First-principles data

* In2GaAs2Sb (P-3m1): PBE (remark: without LO-TO splitting) maximum zone-center phonon frequency (no LO-TO splitting) 136 cm⁻¹
* ScTiSO$_{6}$ (P312): MACE-MPA-0 (machine-learned potential) (remark: without LO-TO splitting) maximum zone-center phonon frequency (no LO-TO splitting) 669 cm⁻¹
* Ba2CaTi3O9 (Amm2): MACE-MPA-0+D3(BJ) (machine-learned potential) (remark: without LO-TO splitting) maximum zone-center phonon frequency (no LO-TO splitting) 811 cm⁻¹
* LiInOTe (Pmm2): PBE (remark: without LO-TO splitting) maximum zone-center phonon frequency (no LO-TO splitting) 398 cm⁻¹